Computed values

With r2SCAN+U, we obtain for the Lu₂MoO₆(21-1) surface (space group P2/c) an E_surf of 0.96 J/m2.